crystal	symmetry	method	result
Ba$_4$RhAsI$_2$	P2/m	r2SCAN+rVV10	barium 5p occupation number per atom 6.0; barium 5p band centre (filled states only, valence band top at zero) -13.00 eV; rhodium 4d occupation number per atom 9.2; rhodium 4d band centre (filled states only, valence band top at zero) -0.57 eV; arsenic 4s occupation number per atom 1.8; arsenic 4s band centre (filled states only, valence band top at zero) -8.52 eV
La$_2$ScPd$_9$	P4/mmm	r2SCAN meta-GGA	C11 185 GPa; C12 98.2 GPa; C13 103 GPa; C33 184 GPa; C44 55.0 GPa; C66 55.9 GPa